Calculated properties

scheelite-type sodium perrhenate by r2SCAN → calculated minimum direct band gap 4.07 eV, calculated band-gap energy (incl. SOC) 4.01 eV